| Crystal | Space group | Case | Theory | Result |
|---|---|---|---|---|
| ZnCdS4 | P21/c | - | PBEsol | ρ 4.510 g/cm3; mean distance to the closest neighbouring atom 2.238 Å; length of lattice vector a 6.077 Å; b-axis length 6.093 Å; unit-cell parameter c 6.087 Å; conventional-cell β 90.86 ° |
| half-Heusler ErNiSb | F-43m | -1% biaxial strain in the (110) plane | PBEsol | ρ 9.574 g/cm3; mean distance to the closest neighbouring atom 2.681 Å; minimum distance from Er to its nearest neighbors 2.688 Å; maximum first-shell Er–neighbour separation r_max 2.704 Å; out-of-plane strain normal to (110) 0.746 % |